## RbAlTi₃O₈ in Cm
r²SCAN shifted to the HSE06 gap results
static refractive index n(0): 2.12
electronic contribution to the dielectric constant: 4.48
index of refraction n for 589 nm light: 2.18
zero-frequency electronic birefringence Δn(0): 0.137
birefringence at 589 nm: 0.152
V_d: 24

## Hg₂SnF₆ in P1̄
r²SCAN+rVV10 shifted to the HSE06 gap results
static refractive index n(0): 1.81
electronic contribution to the dielectric constant: 3.27
index of refraction n for 589 nm light: 1.87
zero-frequency electronic birefringence Δn(0): 0.282
birefringence at 589 nm: 0.361
V_d: 16

## Tl₂Sc₂SnSe₆ in C2/m
r²SCAN+rVV10 shifted to the HSE06 gap results
static refractive index n(0): 2.97
electronic contribution to the dielectric constant: 8.82
index of refraction n for 589 nm light: 3.10
zero-frequency electronic birefringence Δn(0): 0.089
birefringence at 589 nm: 0.473
photon energy at which the direct absorption coefficient reaches 1 μm⁻¹: 1.37 eV

## SrGa2SiO6 in C2/c
r²SCAN shifted to the HSE06 gap results
static refractive index n(0): 1.68
electronic contribution to the dielectric constant: 2.82
index of refraction n for 589 nm light: 1.70
zero-frequency electronic birefringence Δn(0): 0.075
birefringence at 589 nm: 0.078
V_d: 52

## NiNpCl6 in P-31m
r²SCAN+U+rVV10 shifted to the HSE06 gap results
static refractive index n(0): 1.84
electronic contribution to the dielectric constant: 3.37
index of refraction n for 589 nm light: 1.88
zero-frequency electronic birefringence Δn(0): 0.137
birefringence at 589 nm: 0.154
V_d: 29

## CoPO₄ in C222₁
r²SCAN+U shifted to the HSE06 gap results
static refractive index n(0): 1.80
electronic contribution to the dielectric constant: 3.24
index of refraction n for 589 nm light: 1.92
zero-frequency electronic birefringence Δn(0): 0.005
birefringence at 589 nm: 0.019
V_d: 6.6

## orthorhombic CsMgH₃
r²SCAN shifted to the HSE06 gap results
static refractive index n(0): 1.78
electronic contribution to the dielectric constant: 3.17
index of refraction n for 589 nm light: 1.83
zero-frequency electronic birefringence Δn(0): 0.015
birefringence at 589 nm: 0.017
V_d: 24

## La₂AsN in P2/c
r²SCAN+rVV10 shifted to the HSE06 gap results
static refractive index n(0): 3.27
electronic contribution to the dielectric constant: 10.7
index of refraction n for 589 nm light: 3.45
zero-frequency electronic birefringence Δn(0): 0.215
birefringence at 589 nm: 0.550
photon energy at which the direct absorption coefficient reaches 1 μm⁻¹: 0.79 eV

## C₆H₄PbS₂ in P2₁/c
r²SCAN+rVV10 shifted to the HSE06 gap results
static refractive index n(0): 2.37
electronic contribution to the dielectric constant: 5.62
index of refraction n for 589 nm light: 2.63
zero-frequency electronic birefringence Δn(0): 0.354
birefringence at 589 nm: 0.463
photon energy at which the direct absorption coefficient reaches 1 μm⁻¹: 2.20 eV

## Rb₂U₃ZrO₁₂ in R3̄m
r²SCAN shifted to the HSE06 gap results
static refractive index n(0): 1.94
electronic contribution to the dielectric constant: 3.78
index of refraction n for 589 nm light: 2.00
zero-frequency electronic birefringence Δn(0): 0.001
birefringence at 589 nm: 0.010
V_d: 22

## C₁₆H₁₄N₂O₃S in P1̄
r²SCAN+rVV10 shifted to the HSE06 gap results
static refractive index n(0): 1.84
electronic contribution to the dielectric constant: 3.39
index of refraction n for 589 nm light: 1.91
zero-frequency electronic birefringence Δn(0): 0.480
birefringence at 589 nm: 0.574
V_d: 15

## α-P₄S₄
r²SCAN+rVV10 shifted to the HSE06 gap results
static refractive index n(0): 2.47
electronic contribution to the dielectric constant: 6.12
index of refraction n for 589 nm light: 2.62
zero-frequency electronic birefringence Δn(0): 0.044
birefringence at 589 nm: 0.072
V_d: 12

## Mn2Ti3V(PO4)6 in P1
r²SCAN+U shifted to the HSE06 gap results
static refractive index n(0): 1.85
electronic contribution to the dielectric constant: 3.42
index of refraction n for 589 nm light: 1.75
zero-frequency electronic birefringence Δn(0): 0.153
birefringence at 589 nm: 0.164
photon energy at which the direct absorption coefficient reaches 1 μm⁻¹: 1.65 eV

## LiMoO₂ in C2/m
r²SCAN+U shifted to the HSE06 gap results
static refractive index n(0): 2.30
electronic contribution to the dielectric constant: 5.30
index of refraction n for 589 nm light: 2.42
zero-frequency electronic birefringence Δn(0): 0.280
birefringence at 589 nm: 0.375
V_d: 12

## Tl₂RuCl₄F₂ in C2/m
r²SCAN+rVV10 shifted to the HSE06 gap results
static refractive index n(0): 2.15
electronic contribution to the dielectric constant: 4.63
index of refraction n for 589 nm light: 2.12
zero-frequency electronic birefringence Δn(0): 0.199
birefringence at 589 nm: 0.188
photon energy at which the direct absorption coefficient reaches 1 μm⁻¹: 1.93 eV

## FrTlO in C2/m
r²SCAN+rVV10 shifted to the HSE06 gap results
static refractive index n(0): 2.26
electronic contribution to the dielectric constant: 5.09
index of refraction n for 589 nm light: 2.46
zero-frequency electronic birefringence Δn(0): 0.043
birefringence at 589 nm: 0.062
photon energy at which the direct absorption coefficient reaches 1 μm⁻¹: 2.33 eV

## Ba₂HoPaO₆ in Fm3̄m
r²SCAN shifted to the HSE06 gap results
remark: 4f levels left out
static refractive index n(0): 1.92
electronic contribution to the dielectric constant: 3.70
index of refraction n for 589 nm light: 1.95
V_d: 46
photon energy at which the direct absorption coefficient reaches 1 μm⁻¹: 6.18 eV
calculated onset–gap separation (E_onset − E_gap): 0.68 eV

## La₂PdS₃ in C2/c
r²SCAN+rVV10 shifted to the HSE06 gap results
static refractive index n(0): 2.74
electronic contribution to the dielectric constant: 7.52
index of refraction n for 589 nm light: 3.12
zero-frequency electronic birefringence Δn(0): 0.118
birefringence at 589 nm: 0.342
photon energy at which the direct absorption coefficient reaches 1 μm⁻¹: 1.80 eV

## Cs2Pd3S4 in Fmmm
r²SCAN+rVV10 shifted to the HSE06 gap results
static refractive index n(0): 2.50
electronic contribution to the dielectric constant: 6.26
index of refraction n for 589 nm light: 2.79
zero-frequency electronic birefringence Δn(0): 0.038
birefringence at 589 nm: 0.090
photon energy at which the direct absorption coefficient reaches 1 μm⁻¹: 2.49 eV

## CsOsTeO6 in Imma
r²SCAN shifted to the HSE06 gap results
static refractive index n(0): 2.34
electronic contribution to the dielectric constant: 5.50
index of refraction n for 589 nm light: 2.93
zero-frequency electronic birefringence Δn(0): 0.570
birefringence at 589 nm: 1.750
photon energy at which the direct absorption coefficient reaches 1 μm⁻¹: 1.91 eV

## K₂Li₂TiS₄ in P4₂/mcm
r²SCAN shifted to the HSE06 gap results
static refractive index n(0): 2.00
electronic contribution to the dielectric constant: 4.02
index of refraction n for 589 nm light: 2.10
zero-frequency electronic birefringence Δn(0): 0.004
birefringence at 589 nm: 0.004
V_d: 14

## Na₂SrMnCl₆ in R3
r²SCAN+U+rVV10 shifted to the HSE06 gap results
static refractive index n(0): 1.67
electronic contribution to the dielectric constant: 2.78
index of refraction n for 589 nm light: 1.69
zero-frequency electronic birefringence Δn(0): 0.005
birefringence at 589 nm: 0.005
V_d: 44

## RbAgSeO₄ in P6₃
r²SCAN shifted to the HSE06 gap results
static refractive index n(0): 1.67
electronic contribution to the dielectric constant: 2.80
index of refraction n for 589 nm light: 1.70
zero-frequency electronic birefringence Δn(0): 0.006
birefringence at 589 nm: 0.007
V_d: 39

## LiSr₂IO₆ in C2/m
r²SCAN shifted to the HSE06 gap results
static refractive index n(0): 1.83
electronic contribution to the dielectric constant: 3.36
index of refraction n for 589 nm light: 1.86
zero-frequency electronic birefringence Δn(0): 0.007
birefringence at 589 nm: 0.007
V_d: 51

## BaCa₂F₈ in C2/m
r²SCAN shifted to the HSE06 gap results
static refractive index n(0): 1.62
electronic contribution to the dielectric constant: 2.63
index of refraction n for 589 nm light: 1.72
zero-frequency electronic birefringence Δn(0): 0.382
birefringence at 589 nm: 0.557
V_d: 5.2

## K4CrO4 in P-1
r²SCAN+U shifted to the HSE06 gap results
static refractive index n(0): 1.70
electronic contribution to the dielectric constant: 2.87
index of refraction n for 589 nm light: 1.73
zero-frequency electronic birefringence Δn(0): 0.030
birefringence at 589 nm: 0.035
V_d: 22

## NbNiIn in F4̄3m
r²SCAN shifted to the HSE06 gap results
static refractive index n(0): 6.17
electronic contribution to the dielectric constant: 38.1
index of refraction n for 589 nm light: 4.36
photon energy at which the direct absorption coefficient reaches 1 μm⁻¹: 0.21 eV
calculated onset–gap separation (E_onset − E_gap): 0.11 eV
photon energy at which the direct absorption coefficient reaches 10 μm⁻¹: 0.94 eV

## NaOs(PO₄)₂ in C2/m
r²SCAN shifted to the HSE06 gap results
static refractive index n(0): 1.97
electronic contribution to the dielectric constant: 3.88
index of refraction n for 589 nm light: 2.15
zero-frequency electronic birefringence Δn(0): 0.164
birefringence at 589 nm: 0.373
photon energy at which the direct absorption coefficient reaches 1 μm⁻¹: 2.35 eV

## Ti₃TaO₈ in P1
r²SCAN+U shifted to the HSE06 gap results
static refractive index n(0): 2.44
electronic contribution to the dielectric constant: 5.94
index of refraction n for 589 nm light: 2.25
zero-frequency electronic birefringence Δn(0): 0.137
birefringence at 589 nm: 0.280
photon energy at which the direct absorption coefficient reaches 1 μm⁻¹: 1.50 eV

## K₃Tl₃CdF₈ in R3̄m
r²SCAN shifted to the HSE06 gap results
static refractive index n(0): 1.67
electronic contribution to the dielectric constant: 2.77
index of refraction n for 589 nm light: 1.70
zero-frequency electronic birefringence Δn(0): 0.017
birefringence at 589 nm: 0.026
V_d: 26

## CaUNbO₆ in P3̄1c
r²SCAN+U shifted to the HSE06 gap results
static refractive index n(0): 2.05
electronic contribution to the dielectric constant: 4.22
index of refraction n for 589 nm light: 2.11
zero-frequency electronic birefringence Δn(0): 0.231
birefringence at 589 nm: 0.256
V_d: 28

## Na₂ZnS₂ in P2₁/c
r²SCAN shifted to the HSE06 gap results
static refractive index n(0): 2.04
electronic contribution to the dielectric constant: 4.16
index of refraction n for 589 nm light: 2.12
zero-frequency electronic birefringence Δn(0): 0.047
birefringence at 589 nm: 0.053
V_d: 17